DFT results

compound & symmetry & case & functional & remark & result \\
\hline
monoclinic hafnium oxide & - & vacancy-W pair (VHf–WHf) & HSE & W_Hf–v_Hf can rearrange into a lower defect & metastable (−/2−) charge transition level above the VBM 1.46 eV; metastable (−/2−) charge transition level below the CBM 4.22 eV \\
Ni$_2$PTe$_2$ & P6$_3$/mmc, hexagonal & - & r²SCAN+rVV10 & - & density of states at the Fermi level with spin-orbit coupling 0.51 per eV per atom \\